DFT results

At the r2SCAN+U level, monoclinic La₃VO₈H₃ (P2₁/m) shows an electron m* at 5° relative to the a–b plane normal of 4.1 m_0, an electron effective mass in a direction tilted 5 degrees from the a axis of 5.0 m_0 and an electron effective mass along b of 11 m_0. According to DFT-r2SCAN, orthorhombic Sc₈RhSn₂ intermetallic (Immm) has a Sc 3d projected DOS at the Fermi level (states/eV per Sc atom) of 0.76, a Rh 4d projected DOS at the Fermi level (states/eV per Rh atom) of 0.21, a Sn 5s projected DOS at the Fermi level (states/eV per Sn atom) of 0.009 and a Sn 5p projected DOS at the Fermi level (states/eV per Sn atom) of 0.11. At the r2SCAN+rVV10 level, monoclinic CaBi intermetallic (C2/m) shows a Bader partial charge averaged over Ca sites of 1.36 e and a Bader partial charge averaged over Bi sites of -1.36 e. According to r2SCAN+rVV10, triclinic C₂₆H₃₄Br₄Ru₂ (P-1) has an energy separation between the two highest valence bands of 0.00 eV. According to DFT-r2SCAN, tetragonal NbPd₉Cu₂ intermetallic (P4/mmm) has a niobium electric field gradient (Vzz) of -1.36 ×10²¹ V/m², an EFG asymmetry (Nb) of 0.00, a magnitude of e²qQ/h at the Nb site of 10.5 MHz, a highest ν_NQR(Nb) of 1.75 MHz, a copper electric field gradient (Vzz) of 0.20 ×10²¹ V/m² and an EFG asymmetry (Cu) of 0.00. According to DFT-r2SCAN, triclinic HgRb₂B₉Se₉ (P-1) has a C45 of -1.8 GPa, a C46 of -1.7 GPa and a C56 of 1.1 GPa. According to DFT-HSE06, Ru2Re(NH3)10Cl10 (C2/m) has a theoretical band gap of 2.39 eV. At the DFT-r2SCAN level, tetragonal NaI₃O₈ (P-4) shows a compression modulus of 19 GPa. According to r2SCAN+rVV10, triclinic C₁₃H₁₁N₃OS (P-1) has a dNN(H–N) of 1.03 Å, a dNN(C–H) of 1.08 Å, a dNN(C–N) of 1.31 Å, a dNN(C–O) of 1.35 Å, a C–C nearest-neighbor distance of 1.36 Å and a dNN(C–S) of 1.67 Å. At the r2SCAN+U level, trigonal K₃MoP₂O₈ (P-3m1) shows an average QTAIM atomic volume of K of 18.4 Å³, an average QTAIM atomic volume of Mo of 12.4 Å³, an average QTAIM atomic volume of P of 2.7 Å³ and an average QTAIM atomic volume of O of 15.4 Å³. At the r2SCAN+rVV10 level, U2PtSb4 (P-4m2) shows an electronic density of states N(EF) with SO coupling of 0.45 per eV per atom. According to DFT-r2SCAN, tetragonal Ag₃ZnGa₁₂ intermetallic (P4/mmm) has an intensity reflection coefficient at 450 nm of 88 %, an intensity reflection coefficient at 550 nm of 88 %, an intensity reflection coefficient at 633 nm of 88 % and an intensity reflection coefficient at 650 nm of 88 %. According to DFT-r2SCAN, tetragonal Sr₄AuIn₃ intermetallic (P4/mmm) has a wavelength of the reflectance dip of 500 nm and a reflectivity at the dip of 50 %. At the DFT-r2SCAN level, LuAlO3 (I4/mcm) shows a conduction-band effective mass parallel to the ab plane of 0.59 m_0 and a c-axis electron effective mass of 1.1 m_0. According to DFT-r2SCAN, monoclinic Fe₄NiIr intermetallic (P2₁/m) has an average volume per atom of 12.2 Å^3/atom. According to DFT-r2SCAN, rhombohedral AgAl₃B₄O₁₂ (R32) has a silver electric field gradient (Vzz) of 7.33 ×10²¹ V/m², an EFG asymmetry (Ag) of 0.00, an aluminum electric field gradient (Vzz) of 0.50 ×10²¹ V/m², an EFG asymmetry (Al) of 0.37, a magnitude of e²qQ/h at the Al site of 1.79 MHz and a highest ν_NQR(Al) of 0.523 MHz. According to DFT-r2SCAN, Lu2Nb2O7 (Fd-3m) has a formation energy per atom of -3.26 eV/atom. According to DFT-r2SCAN, froodite (Bi₂Pd) has an average QTAIM atomic volume of Pd of 19.2 Å³ and an average QTAIM atomic volume of Bi of 28.9 Å³. According to DFT-r2SCAN, tetragonal Ti₄Nb₃Al₉ intermetallic (P4/mmm) has a formation energy per atom of -0.40 eV/atom. At the DFT-r2SCAN level, Ba2RuOF6 (Cc) shows a magnitude of e²qQ/h at the O site of 2.59 MHz and a highest ν_NQR(O) of 0.776 MHz. At the DFT-r2SCAN level, orthorhombic CuAu₁₄Zn intermetallic (Amm2) shows an average QTAIM atomic volume of Cu of 11.9 Å³, an average QTAIM atomic volume of Au of 17.8 Å³ and an average QTAIM atomic volume of Zn of 11.6 Å³. At the r2SCAN+rVV10 level, Ce2Te5 (Cmcm) shows a magnetization M of 0.26 μB/atom. At the DFT-HSE06 level, TmAgTe2 (P-421m) (remark: 4f levels left out) shows a theoretical band gap of 1.40 eV. At the DFT-r2SCAN level, Na2CuF6 (P21/c) shows a magnetization M of 0.00 μB/atom. According to r2SCAN+rVV10, monoclinic barium zinc phosphide (Ba₂Zn₂P₃) (C2/m) has a hole mass along the b-axis of 0.27 m_0, a hole effective mass mh* at 7° from the (001) normal of 0.60 m_0 and a hole effective mass at 7 degrees from the crystallographic a direction of 20 m_0. At the DFT-r2SCAN level, tetragonal SrGeN (P4/nmm) shows a Sr 4d projected DOS at the Fermi level (states/eV per Sr atom) of 0.075, a Ge 4s projected DOS at the Fermi level (states/eV per Ge atom) of 0.036, a Ge 4p projected DOS at the Fermi level (states/eV per Ge atom) of 0.31 and a N 2p projected DOS at the Fermi level (states/eV per N atom) of 0.17. According to DFT-r2SCAN, tetragonal barium gadolinium oxide (Ba₃Gd₂O₇) (I4/mmm) has a Ba 5d projected DOS at the Fermi level (states/eV per Ba atom) of 0.002, a Gd 5d projected DOS at the Fermi level (states/eV per Gd atom) of 0.019, a Gd 4f projected DOS at the Fermi level (states/eV per Gd atom) of 0.12 and an O 2p projected DOS at the Fermi level (states/eV per O atom) of 0.15. According to r2SCAN+rVV10, monoclinic potassium iron sulfide (K₃FeS₃) (P2₁/c) has a dE_g/dP of -9.8 meV/GPa, a theoretical band-gap deformation potential dE_g/d ln V of 0.22 eV, a theoretical V(∂Eg^dir/∂V) of 0.22 eV, a log-log slope of magnetic moment versus volume of 0.09 and a bulk modulus of 22.6 GPa. According to r2SCAN + SOC, C16H11AgF2N3O2P (P-1) has a spin-orbit-induced spin splitting in the valence band of 0.00 meV, a spin-splitting parameter α of the valence band of 0.00 eV Å, a conduction band spin-splitting energy of 0.00 meV and a CB spin-splitting coefficient α of 0.00 eV Å. According to DFT-r2SCAN, tetragonal ZrRhPt₆ intermetallic (P4/mmm) has a zirconium electric field gradient (Vzz) of -1.89 ×10²¹ V/m², an EFG asymmetry (Zr) of 0.00, a magnitude of e²qQ/h at the Zr site of 8.06 MHz, a highest ν_NQR(Zr) of 2.42 MHz, a rhodium electric field gradient (Vzz) of 2.22 ×10²¹ V/m² and an EFG asymmetry (Rh) of 0.00. At the r2SCAN+rVV10 level, triclinic C₁₁H₁₁NO₅Zn (P-1) shows a C45 of -3.9 GPa, a C46 of -2.7 GPa and a C56 of -1.2 GPa. According to r2SCAN+rVV10, tetragonal Ca₈As₅Se (I-4) has a dNN(Ca–As) of 2.93 Å and a dNN(Ca–Se) of 2.96 Å.